[HISS+SOC] Ca2AsI (R-3m): theoretical lowest direct band-gap energy E_dir = 2.897 eV
[GGA-PBEsol] In4AlAs3Sb2(0 1 0) (No. 8), 6.5 Å film: theoretical lowest direct band-gap energy E_dir = 0.519 eV
[r²SCAN] In2Ga2S3Se3(1 0 0) (No. 5), 14.3 Å film: theoretical lowest direct band-gap energy E_dir = 0.777 eV
[HSE] HgS(1 0 0) (No. 59), 8.4 Å film: theoretical lowest direct band-gap energy E_dir = 1.719 eV [measured: bulk HgS (red HgS, P3121): band gap 2.1 eV]
[HSE12] Mg2RuH6 (No. 225): theoretical lowest direct band-gap energy E_dir = 5.024 eV
[HSE] BaHfSe3(0 0 1) (No. 63), 13.0 Å film: theoretical lowest direct band-gap energy E_dir = 1.711 eV
[HISS] BaAgF5(0 1 0) (No. 2), 13.5 Å film: theoretical lowest direct band-gap energy E_dir = 4.004 eV
[HISS] PbTe, slab model of the (11-20) surface, about 11 Å thick, with Hg for the outermost Pb: theoretical lowest direct band-gap energy E_dir = 1.218 eV